Computed values

- InGaAsSb (space group P4mm), (110) facet, t_film = 8.1 Å: HSE06 (remark: doubtful: it includes the strain energy of another functional's geometry) E_surf 0.2 J/m²
- Ca3N2 (tricalcium dinitride) (space group P-3m1), (10-11) facet, t_film = 8.9 Å: PBEsol E_surf 0.7 J/m²
- Ni3Cu2Ga (space group Cmmm), (010) facet, t_film = 10.9 Å: r2SCAN E_surf 2.2 J/m²
- Zr2O (space group P42/mnm), (001) surface, 8.1 Å film: LDA (remark: doubtful: it includes the strain energy of another functional's geometry) E_surf 2.1 J/m²
- La3NTeSe (space group P21/m), (010) facet, t_film = 6.3 Å: optB88-vdW (remark: doubtful: it includes the strain energy of another functional's geometry) E_surf 1.0 J/m²
- InBi (indium monobismuthide) (space group P4/nmm), (100) facet, t_film = 7.3 Å: LDA (remark: doubtful: it includes the strain energy of another functional's geometry) E_surf 0.5 J/m²
- BaPt2Sb2 (space group C2/m), (110) facet, t_film = 4.8 Å: MACE-MPA-0 (machine-learned potential) E_surf 0.5 J/m²
- NbW2Mo3 (space group Cmmm), (010) surface, 19.0 Å film: HISS (remark: doubtful: it includes the strain energy of another functional's geometry) E_surf 4.8 J/m²
- SrSO3 (space group P21/m), (010) surface, 10.5 Å film: r2SCAN+D4 (remark: doubtful: it includes the strain energy of another functional's geometry) E_surf 0.7 J/m²
- Mg8PdAu2 (space group Immm), (001) facet, t_film = 6.2 Å: r2SCAN+SOC (remark: doubtful: it includes the strain energy of another functional's geometry) E_surf 1.0 J/m²
- Ca6AuAg (space group I4/mmm), (100) facet, t_film = 10.4 Å: PET-OMAD-S (machine-learned potential) E_surf 0.5 J/m²
- Cr4AuGeC2 (space group P-6m2), (11-20) surface, 5.8 Å film: MACE-MPA-0 (machine-learned potential) E_surf 1.9 J/m²
- CaPb4S5 (space group Immm), (001) facet, t_film = 10.4 Å: HSE06 (remark: doubtful: it includes the strain energy of another functional's geometry) E_surf 0.6 J/m²
- Ti2TaNi2Al5 (space group P4/mbm), (100) facet, t_film = 8.6 Å: HSE12s (remark: doubtful: it includes the strain energy of another functional's geometry) E_surf 1.6 J/m²
- Hg2Zn3S5 (space group Imm2), (100) facet, t_film = 3.9 Å: r2SCAN+rVV10 (remark: doubtful: it includes the strain energy of another functional's geometry) E_surf 0.4 J/m²
- Cu3Al2 (space group R-3m), (10-11) facet, t_film = 4.7 Å: AM05 E_surf 1.8 J/m²
- Zr2CuZn6 (space group P-3m1), (10-10) surface, 9.3 Å film: r2SCAN+SOC E_surf 1.5 J/m²
- Ir2MnTe6 (space group C2/m), (010) facet, t_film = 4.0 Å: PET-OMat-S (machine-learned potential) E_surf 0.6 J/m²
- Rb2CdZn2S4 (space group C2/m), (010) facet, t_film = 7.7 Å: LDA (remark: doubtful: it includes the strain energy of another functional's geometry) E_surf 0.7 J/m²
- Pd2Te (space group I4/mmm), (001) surface, 16.5 Å film: vdW-DF3-opt2 E_surf 1.4 J/m²
- Mn3Co (space group Fm-3m), (110) facet, t_film = 7.9 Å: MEAM (force field) E_surf 1.5 J/m²
- Hf2Sb (space group I4/mmm), (001) surface, 9.4 Å film: PET-OMat-S (machine-learned potential) E_surf 2.0 J/m²
- Ir2Sn3 (space group C2/c), (110) facet, t_film = 10.3 Å: HSE12 (remark: doubtful: it includes the strain energy of another functional's geometry) E_surf 1.4 J/m²
- Fe3GaAl (space group R-3m), (10-11) facet, t_film = 16.7 Å: r2SCAN (remark: doubtful) E_surf 1.8 J/m²
- Sr5CaZn6 (space group Cmmm), (100) facet, t_film = 8.0 Å: r2SCAN+SOC E_surf 0.6 J/m²
- La6Ag2Zn (space group P-3m1), (10-10) surface, 14.1 Å film: r2SCAN+rVV10 E_surf 0.9 J/m²
- Ir4Co5 (space group I4/mmm), (100) facet, t_film = 7.7 Å: r2SCAN E_surf 2.8 J/m²
- Mg2Zn2S3Te (space group Cm), (010) facet, t_film = 6.0 Å: HSE06 E_surf 0.4 J/m²
- Pd8AuZn2 (space group C2/m), (001) surface, 11.8 Å film: SevenNet-l3i5 (machine-learned potential) E_surf 1.5 J/m²
- NbNi3 (space group Pmmn), (001) surface, 13.5 Å film: HSE06 (remark: doubtful: it includes the strain energy of another functional's geometry) E_surf 2.6 J/m²
- Hf4CN3 (space group P-3m1), (10-10) facet, t_film = 5.5 Å: PET-MAD-S 1.6 (machine-learned potential) E_surf 2.6 J/m²
- TiAu4 (space group I4/m), (101) surface, 6.7 Å film: HSE06 (remark: doubtful: it includes the strain energy of another functional's geometry) E_surf 1.6 J/m²